compound  symmetry  functional  net moment [μB per atom]
Ba1 F8 K2 U1  I-4m2  r2SCAN+U  0.2
NiFe2V3(PO4)6  P1  r2SCAN+U  0.1
Ni3Pt7  P-1  r²SCAN  0.5
Ti2VPd8  C2/m  r²SCAN  0.0
TlCoMnS3  P21/m  r²SCAN  0.0
Ba4 Ca3 Sr5  P-1  r²SCAN  0.0
Cr3 K1 Se3  P6_3/m  r²SCAN  0.0
Co7 Fe1 Ni2  P-1  r²SCAN  1.7